NCO⁻ formation from gaseous SiH3(NCO) by electron-induced ion-pair dissociation, leaving SiH3⁺ / PBE0-D3(BJ)//ωB97X-D3(BJ) (remark: not checked against measurements) / thermodynamic threshold (T = 0 K): 9.66 eV
reaction RuF5(g) + e⁻ → RuF4⁻(g) + F(g) / PBE0-D3(BJ)//ωB97X-D3(BJ) (remark: not checked against measurements) / thermodynamic threshold (T = 0 K): -1.70 eV
gas-phase reaction e + GeH2(OH) → OH⁺ + GeH2 + 2e / B2GP-PLYP-D3(BJ)//ωB97X-D3(BJ) (remark: not checked against measurements) / thermodynamic threshold (T = 0 K): 16.12 eV
Cl⁺ fragment ion production via e⁻ + YCl3(AsH3) → YCl2(AsH3) + Cl⁺ + 2e⁻ in the gas phase / PBE0-D3(BJ)//ωB97X-D3(BJ) (remark: not checked against measurements) / thermodynamic threshold (T = 0 K): 18.61 eV
dipolar dissociation (DD) of an isolated GeCl3(OSiH3) molecule by electron impact to give GeCl3⁻ and isomerized SiH3O⁺ / PBE0-D3(BJ)//ωB97X-D3(BJ) (remark: not checked against measurements) / thermodynamic threshold (T = 0 K): 6.67 eV
gas-phase dissociative electron attachment e⁻ + BHEt → BH + C2H5⁻ / r2SCAN-D4//ωB97X-D3(BJ) (remark: not checked against measurements) / thermodynamic threshold (T = 0 K): 4.16 eV
gas-phase ion-pair formation e⁻ + MoCp(NH2) → MoCp⁺ + NH2⁻ + e⁻ / r2SCAN-D4//ωB97X-D3(BJ) (remark: not checked against measurements) / thermodynamic threshold (T = 0 K): 9.48 eV
the gas-phase dissociative ionization e⁻ + GaCl(NH3) → Ga(NH3)⁺ + Cl + 2 e⁻ / r2SCAN-D4//ωB97X-D3(BJ) (remark: not checked against measurements) / thermodynamic threshold (T = 0 K): 9.91 eV
gas-phase dissociative ionization e⁻ + SbMe2(SMe) → SbMe2 + SMe⁺ + 2 e⁻ / r2SCAN-D4//ωB97X-D3(BJ) (remark: not checked against measurements) / thermodynamic threshold (T = 0 K): 11.53 eV
the gas-phase dissociative electron attachment e⁻ + AsCl2 → AsCl + Cl⁻ / PBE0-D3(BJ)//ωB97X-D3(BJ) (remark: not checked against measurements) / thermodynamic threshold (T = 0 K): -0.31 eV
gas-phase ion-pair formation e⁻ + Ge(CH2SiMe3)Cl3 → Ge(CH2SiMe3)Cl2⁺ + Cl⁻ + e⁻ / B2GP-PLYP-D3(BJ)//ωB97X-D3(BJ) (remark: not checked against measurements) / thermodynamic threshold (T = 0 K): 7.59 eV
gas-phase ion-pair formation e⁻ + WPhF5 → WPhF4⁺ + F⁻ + e⁻ / PBE0-D3(BJ)//ωB97X-D3(BJ) (remark: not checked against measurements) / thermodynamic threshold (T = 0 K): 8.57 eV
the gas-phase ion-pair formation e⁻ + HfOBr2 → HfOBr⁺ + Br⁻ + e⁻ / CCSD(T)//ωB97X-D3(BJ) (remark: not checked against measurements) / thermodynamic threshold (T = 0 K): 8.63 eV
the gas-phase dissociative ionization e⁻ + CoHF2 → CoF2⁺ + H + 2 e⁻ / PBE0-D3(BJ)//ωB97X-D3(BJ) (remark: not checked against measurements) / thermodynamic threshold (T = 0 K): 12.19 eV
gas-phase ion-pair formation e⁻ + HfCp2Me → HfCpMe⁺ + Cp⁻ + e⁻ / B2GP-PLYP-D3(BJ)//ωB97X-D3(BJ) (remark: not checked against measurements) / thermodynamic threshold (T = 0 K): 9.04 eV
gas-phase ion-pair formation e⁻ + MoCp(CO)2(NO) → MoCp(CO)2⁺ + NO⁻ + e⁻ / r2SCAN-D4//ωB97X-D3(BJ) (remark: not checked against measurements; a ground state's spin is unsure) / thermodynamic threshold (T = 0 K): 10.50 eV
gas-phase negative ion formation via e⁻ + ZrCl4(C2H4) → ZrCl3(C2H4) + Cl⁻ / ωB97M-V//ωB97X-D3(BJ) (remark: not checked against measurements) / thermodynamic threshold (T = 0 K): 0.45 eV
gas-phase dissociative electron attachment e⁻ + GeMe3(NSi2H6) → GeMe2(NSi2H6)⁻ + CH3 / B2GP-PLYP-D3(BJ)//ωB97X-D3(BJ) (remark: not checked against measurements) / thermodynamic threshold (T = 0 K): 1.53 eV
the gas-phase ion-pair formation e⁻ + SnH2F → SnHF⁺ + H⁻ + e⁻ / r2SCAN-D4//ωB97X-D3(BJ) (remark: not checked against measurements) / thermodynamic threshold (T = 0 K): 10.19 eV
gas-phase electron-impact dissociative ionization e + RhF(NH2) → Rh(NH2)⁺ + F + 2e / ωB97M-V//ωB97X-D3(BJ) (remark: not checked against measurements; a ground state's spin is unsure) / thermodynamic threshold (T = 0 K): 11.70 eV
gas-phase electron-impact dissociative ionization e + GeF(NH2)2 → Ge(NH2)2⁺ + F + 2e / CCSD(T)//ωB97X-D3(BJ) (remark: not checked against measurements) / thermodynamic threshold (T = 0 K): 12.00 eV
F⁻ formation from gaseous BrF5 by electron-induced ion-pair dissociation, leaving BrF4⁺ / B2GP-PLYP-D3(BJ)//ωB97X-D3(BJ) (remark: not checked against measurements) / thermodynamic threshold (T = 0 K): 9.84 eV
gas-phase dissociative electron attachment e⁻ + AsCl2(NEtMe) → AsCl(NEtMe) + Cl⁻ / B2GP-PLYP-D3(BJ)//ωB97X-D3(BJ) (remark: not checked against measurements) / thermodynamic threshold (T = 0 K): -0.21 eV
the gas-phase dissociative ionization e⁻ + Zr(CH2SiMe3)Cl3 → Zr(CH2SiMe3)Cl2⁺ (rearranged) + Cl + 2 e⁻ / PBE0-D3(BJ)//ωB97X-D3(BJ) (remark: not checked against measurements) / thermodynamic threshold (T = 0 K): 10.95 eV